ScHfNi, (001) film, about 8 Å thick (on the ordered crystal's own axes), with Lu for the outermost Sc; PBEsol; mean distance to the nearest neighbour 2.514 Å; height between the outermost atoms 6.767 Å; distance from a replaced site to the nearest atom of the rest of the film 2.674 Å
MgZrNi2, (010)-oriented slab, about 10 Å thick (on the ordered crystal's own axes), with Zn for the outermost Mg; PBEsol; mean distance to the nearest neighbour 2.492 Å; height between the outermost atoms 8.287 Å; distance from a replaced site to the nearest atom of the rest of the film 2.439 Å
Sr4Mg3(101) (space group I4/mmm), 8.1 Å film; r²SCAN; mean distance to the nearest neighbour 3.397 Å; distance between the film's outermost nuclei 6.800 Å; shortest distance between two atoms 3.075 Å
Au3In3Sb(10-11) (space group R-3), 13.2 Å film; r²SCAN; mean distance to the nearest neighbour 2.740 Å; distance between the film's outermost nuclei 12.00 Å; shortest distance between two atoms 2.684 Å
HfS(100) (space group I41md), 11.8 Å film; r²SCAN; mean distance to the nearest neighbour 2.552 Å; distance between the film's outermost nuclei 10.46 Å; shortest distance between two atoms 2.449 Å
NiCu (space group P63/mmc), (10-10) surface, 8.6 Å film; PBEsol; mean distance to the nearest neighbour 2.425 Å; distance between the film's outermost nuclei 7.354 Å; shortest distance between two atoms 2.353 Å
Ag5Cu(110) (space group P4/mmm), 6.0 Å film; r²SCAN; mean distance to the nearest neighbour 2.735 Å; distance between the film's outermost nuclei 4.107 Å; shortest distance between two atoms 2.585 Å
Au2Cu3(0001) (space group R-3m), 10.7 Å film; r²SCAN; mean distance to the nearest neighbour 2.520 Å; distance between the film's outermost nuclei 9.638 Å; shortest distance between two atoms 2.432 Å
V2CrB6(10-10) (space group P6/mmm), 17.8 Å film; PBEsol; mean distance to the nearest neighbour 1.886 Å; distance between the film's outermost nuclei 16.39 Å; shortest distance between two atoms 1.659 Å
Na2CdSiSe4(100) (space group I-4), 16.7 Å film; PBEsol; mean distance to the nearest neighbour 2.463 Å; distance between the film's outermost nuclei 16.08 Å; shortest distance between two atoms 2.218 Å
TaWC2(11-20) (space group P-6m2), 5.9 Å film; r²SCAN; mean distance to the nearest neighbour 2.090 Å; distance between the film's outermost nuclei 4.368 Å; shortest distance between two atoms 2.013 Å
SrSbO2Cl(010) (space group P21/m), 4.2 Å film; HSE06; mean distance to the nearest neighbour 2.207 Å; distance between the film's outermost nuclei 3.163 Å; shortest distance between two atoms 1.897 Å
In2VO5 (space group Cmcm), (010) surface, 10.7 Å film; r²SCAN; mean distance to the nearest neighbour 1.933 Å; distance between the film's outermost nuclei 9.486 Å; shortest distance between two atoms 1.688 Å
Ni3GeSe4(100) (space group I-42m), 8.1 Å film; r²SCAN; mean distance to the nearest neighbour 2.293 Å; distance between the film's outermost nuclei 7.737 Å; shortest distance between two atoms 2.252 Å
ZnO(110) (space group I4cm), 9.0 Å film; HSE06; mean distance to the nearest neighbour 1.897 Å; distance between the film's outermost nuclei 7.424 Å; shortest distance between two atoms 1.846 Å
VGeO4 (space group I41md), (110) surface, 8.9 Å film; HSE06; mean distance to the nearest neighbour 1.818 Å; distance between the film's outermost nuclei 8.518 Å; shortest distance between two atoms 1.757 Å
In2Ga3N3As2(010) (space group Cm), 5.4 Å film; r²SCAN; mean distance to the nearest neighbour 2.056 Å; distance between the film's outermost nuclei 4.904 Å; shortest distance between two atoms 1.852 Å
Ni5Ge, (100) film, about 11 Å thick, with Co for the outermost Ni; PBEsol; mean distance to the nearest neighbour 2.402 Å; height between the outermost atoms 9.646 Å; distance from a replaced site to the nearest atom of the rest of the film 2.363 Å
ZrSnSSe3 (space group Pm), nanosheet, 1 layer; HSE06+D3; mean distance to the nearest neighbour 2.614 Å; height between the outermost atoms 3.241 Å; lattice constant a 3.753 Å; lattice constant b 13.11 Å
Sc6Te3SeS2(010) (space group C2/m), 5.8 Å film; r²SCAN; mean distance to the nearest neighbour 2.669 Å; distance between the film's outermost nuclei 4.441 Å; shortest distance between two atoms 2.537 Å
TaIrNiZn(100) (space group I-4m2), 3.9 Å film; r²SCAN; mean distance to the nearest neighbour 2.523 Å; distance between the film's outermost nuclei 2.383 Å; shortest distance between two atoms 2.461 Å
Cs2Li3Br5 (space group C2/m), (010) surface, 8.7 Å film; HSE06; mean distance to the nearest neighbour 2.709 Å; distance between the film's outermost nuclei 7.784 Å; shortest distance between two atoms 2.399 Å
Sc3Pd7 (space group C2/m), (100) surface, 7.0 Å film; r²SCAN; mean distance to the nearest neighbour 2.666 Å; distance between the film's outermost nuclei 5.341 Å; shortest distance between two atoms 2.612 Å
RhCoPt2(11-20) (space group R-3m), 9.4 Å film; PBEsol; mean distance to the nearest neighbour 2.543 Å; distance between the film's outermost nuclei 7.947 Å; shortest distance between two atoms 2.382 Å